[r2SCAN] CsAg2VSe3S [C2], elements: metals: energy cost of the most favourable interchange of two atoms of different species = 1.11 eV
[r²SCAN+rVV10] SrTe2 [I4/mcm], elements: metals: energy cost of the most favourable interchange of two atoms of different species = 3.63 eV
[r2SCAN] A15 V3Pt [Pm-3n], elements: metals: energy cost of the most favourable interchange of two atoms of different species = 0.80 eV
[r2SCAN] Er3Pt intermetallic [Pnma, #62], elements: metals: energy cost of the most favourable interchange of two atoms of different species = 3.07 eV
[r2SCAN] PrEr3S6 (praseodymium erbium sulfide) [P21/m, #11]: energy cost of the most favourable interchange of two atoms of different species = 0.54 eV
[r2SCAN] kagome FeGe, elements: metals (remark: another defect is cheaper): energy cost of the most favourable interchange of two atoms of different species = 2.88 eV
[r2SCAN] Sc2Te2S [R-3m, #166], elements: metals (remark: another defect is cheaper): energy cost of the most favourable interchange of two atoms of different species = 5.02 eV
[r2SCAN] CaIr2As2 (calcium iridium arsenide) [P3221, #154], elements: metals: energy cost of the most favourable interchange of two atoms of different species = 2.41 eV
[r²SCAN+U] spinel MnIn2O4, elements: metals: energy cost of the most favourable interchange of two atoms of different species = 0.58 eV
[r2SCAN] Ba2TeSe5 [Cmm2], elements: metals: energy cost of the most favourable interchange of two atoms of different species = 2.91 eV
[r²SCAN+rVV10] Sb2TeSe2 [R-3m, #166]: energy cost of the most favourable interchange of two atoms of different species = 1.26 eV
[r²SCAN+rVV10] RbScTe2 (rubidium scandium telluride) [R-3m, #166], elements: metals: energy cost of the most favourable interchange of two atoms of different species = 3.79 eV
[r2SCAN] OsSi2P4 [P1, #1], elements: metals: energy cost of the most favourable interchange of two atoms of different species = 3.56 eV
[r2SCAN] PtGa intermetallic [P63/mmc, #194], elements: metals: energy cost of the most favourable interchange of two atoms of different species = 2.90 eV
[r2SCAN] FeCo2Be intermetallic [Fm-3m, #225], elements: metals: energy cost of the most favourable interchange of two atoms of different species = 0.04 eV
[PBEsol] BaGe2 (barium germanide) [P4332, #212], elements: metals: energy cost of the most favourable interchange of two atoms of different species = 2.97 eV
[r²SCAN+rVV10] Rb2HfTe3 (rubidium hafnium telluride) [C2/m, #12]: energy cost of the most favourable interchange of two atoms of different species = 1.17 eV
[r2SCAN] ScSnO2 [R-3m]: energy cost of the most favourable interchange of two atoms of different species = 2.44 eV